First-principles data

Formula & Symmetry & Functional & Remark & ΔE$_f$ [eV/atom] \\
\hline
Mg3SeTe2 & P-3m1 & revPBE & doubtful: it includes the strain energy of another functional's geometry & -0.90 \\
Ga$_4$Te$_2$SeS & P3m1 & PBE+D3 & doubtful: it includes the strain energy of another functional's geometry & -0.46 \\